First-principles data

* NaTi₃RuV₂O₁₄ (space group #8): r2SCAN+U (remark: the magnetic order is undecided) magnetization M 0.00 μB/atom
* Ba₂SmMgN₃ (space group #156): r²SCAN (remark: 4f moments left out; the magnetic order is undecided) magnetization M 0.02 μB/atom
* HfV(BO₃)₂ (space group #148): r2SCAN+U magnetization M 0.00 μB/atom
* Mg₂Ge₃O₈ (space group #12): r²SCAN magnetization M 0.00 μB/atom
* FeRuSi (space group #63): r²SCAN magnetization M 0.96 μB/atom
* Mn3N (space group Amm2): r²SCAN magnetization M 0.00 μB/atom
* Cu₂NiSiO₆ (space group #146): r2SCAN+U magnetization M 0.20 μB/atom
* ZnHfN₂ (space group #29): r²SCAN magnetization M 0.00 μB/atom
* Cs₁₆Ni₇MnF₄₈ (space group #225): r2SCAN+U (remark: the magnetic order is undecided) magnetization M 0.04 μB/atom
* In₂SbTe₂ (space group #164): r2SCAN+rVV10 magnetization M 0.00 μB/atom
* LuMnCoSi₂ (space group #129): PBEsol magnetization M 0.00 μB/atom
* TiMn4Al3 (space group R-3m): r²SCAN magnetization M 1.40 μB/atom